ordered Cs0.5Li0.5I [P4/nmm, tetragonal], ε_[001] = +3%, uniaxial; DFT-PBEsol (remark: without LO-TO splitting); highest-frequency Γ mode without LO–TO splitting 313 1/cm
Al3As4In3Sb2 [P3m1, trigonal], external pressure of 3 GPa; PET-OMAD-S+D3(BJ) (machine-learned potential) (remark: without LO-TO splitting); highest-frequency Γ mode without LO–TO splitting 385 1/cm